Computed values

1. Mn at the coincidence interface of Cu(111) with N-terminated wurtzite AlN(000-1), one solute atom per 0.72 nm², matched at 13:9 surface cells, rotated by 13.9°, AlN strained by -2.2% and -2.2%: DFT (r2SCAN) (remark: this method missed its lab check; an idealized interface, with no sites tried inside the AlN; the fracture surfaces are metastable; the conductor would break within itself first) Rice-Wang ΔW_sep per solute, solute retained on the cleaved Cu surface (< 0 embrittling) 0.60 eV, areal change in interface separation energy caused by the solute, solute left on the Cu surface 0.13 J/m2
2. N at the bcc W Σ5 (210)[001] symmetric tilt GB, area per solute atom of 0.90 nm²: RPBE (remark: only its sign in r2SCAN was checked against measurements) change in ideal work of separation per segregant atom, Rice-Wang thermodynamic model, segregant at its most favourable site on either fracture surface (negative if embrittling) -1.25 eV
3. aluminum segregated at the Mo(110)∥Si-terminated 3C-SiC(111) coincidence interface, one solute atom per 0.84 nm², with SiC strained 2.3% and 0.2% to fit a 6:5 surface-cell match at 19.5° rotation: DFT (r2SCAN) (remark: this method missed its lab check; an idealized interface, with no sites tried inside the SiC; includes a transfer of charge that parted faces wouldn't have) free-surface minus interface segregation energy per solute atom (Rice-Wang, negative = embrittling), with the solute on the SiC fracture surface -0.72 eV, ΔW_sep/A, solute on the SiC fracture surface -0.14 J/m2
4. Si substituting for Al at the coincidence interface of Al3Sc(111) with Ti(0001), one solute atom per 0.87 nm², matched at 1:4 surface cells, rotated by 0°, Ti strained by -1.6% and -1.6%: DFT (r2SCAN) (remark: this method missed its lab check; an idealized interface, with no sites tried inside the Ti; a lower structure may exist; a lower, rearranged form isn't counted; the conductor would break within itself first) free-surface minus interface segregation energy per solute atom (Rice-Wang, negative = embrittling), with the solute on the Al3Sc fracture surface -0.06 eV, ΔW_sep/A, solute on the Al3Sc fracture surface -0.01 J/m2
5. P at the Σ3 symmetric tilt boundary with (112) boundary plane and [1-10] tilt axis in fcc Ir, area per solute atom of 0.72 nm²: RPBE (remark: only its sign in r2SCAN was checked against measurements) change in Griffith work of interfacial separation per solute atom (Rice-Wang, negative if embrittling), solute kept at the site where cleavage finds it -2.34 eV
6. N solute at the Σ5(310)[001] STGB in fcc Rh, area per solute atom of 0.91 nm²: DFT (r2SCAN) (remark: only its sign was checked against measurements) change in ideal work of separation per segregant atom, Rice-Wang thermodynamic model, segregant at its most favourable site on either fracture surface (negative if embrittling) -1.13 eV, Δ(2γ_int), solute at its most stable site on either fracture surface -0.20 J/m2
7. Mg at the coincidence interface of Cu(111) with Ru(0001), one solute atom per 0.72 nm², matched at 13:12 surface cells, rotated by 16.1°, Ru strained by -2.7% and -2.7%: DFT (r2SCAN) (remark: this method missed its lab check; an idealized interface, with no sites tried inside the Ru; the conductor would break within itself first) Rice-Wang ΔW_sep per solute, solute retained on the cleaved Ru surface (< 0 embrittling) -0.38 eV, areal change in interface separation energy caused by the solute, solute left on the Ru surface -0.08 J/m2
8. Ag substituting for Al at the Σ3 (112)[1-10] symmetric tilt grain boundary in CsCl-type RuAl, one solute atom per 0.87 nm²: DFT (r2SCAN) (remark: not checked against measurements; a lower, rearranged form isn't counted; the host has moments that may be an artifact) change in Griffith work of interfacial separation per solute atom (Rice-Wang, negative if embrittling), solute kept at the site where cleavage finds it -1.16 eV, change in ideal work of separation per area, solute remaining where cleavage leaves it -0.21 J/m2, as-cleaved fracture-surface segregation energy relative to substitutional solute in bulk RuAl (negative = attractive) -1.79 eV